r2SCAN+rVV10 gives orthorhombic BaIn2Te4 (#66) a ρ_calc of 5.51 g/cc, an energy relative to competing phases of -57 meV/atom and a cohesive energy of 3.46 eV per atom.
r²SCAN gives hexagonal Nb2VOs3 (#194) a ρ_calc of 14.35 g/cc, an energy relative to competing phases of 47 meV/atom, a cohesive energy of 7.22 eV per atom and a density of states at the Fermi level of 1.12 per eV per atom.
r²SCAN predicts that P2SeS2 (I212121) (no spin) has a ρ_calc of 1.71 g/cc and a cohesive energy of 3.11 eV per atom.
PBE predicts that MgSc2S4 (Fd-3m) has a ρ_calc of 2.63 g/cc, an energy relative to competing phases of -10 meV/atom and a cohesive energy of 4.94 eV per atom.